First-principles data

Q: What does rev-vdW-DF2 give for Ta3Se2 (space group I4/mmm)?
A: The volume is 19 Å³/atom.